Computed values

We ran r2SCAN+rVV10 on Sn$_4$In$_4$Ni(151) (Cmmm) (nonmagnetic calculation) and found that its work function is 4.19 eV.
We ran r2SCAN+rVV10 on Pt$_5$Mn$_2$Ge(100) (Pbam) and found that its work function is 4.71 eV.
We ran DFT-r2SCAN on the (130) surface of Ta4CoC2 (Cmcm) (no spin) and found that its work function is 4.43 eV.
When Al$_7$Cu$_2$Ir(103) (P4/mnc) is calculated with DFT-r2SCAN, the work function is 4.25 eV.